Calculated properties

r2SCAN run on tantalum nitride (P-6m2, no. 187), WC prototype, [0001] compression, all other stresses zero (remark: past the first instability in r2SCAN) finished: interatomic distance of the most elongated Ta-N neighbor pair at 22% strain in compression = 2.123 Å, interatomic distance of the most elongated Ta-N neighbor pair at 24% strain in compression = 2.124 Å, interatomic distance of the most elongated Ta-N neighbor pair at 25% strain in compression = 2.135 Å, interatomic distance of the most elongated Ta-N neighbor pair at 25.5% strain in compression = 2.144 Å, interatomic distance of the most elongated Ta-N neighbor pair at 26% strain in compression = 2.163 Å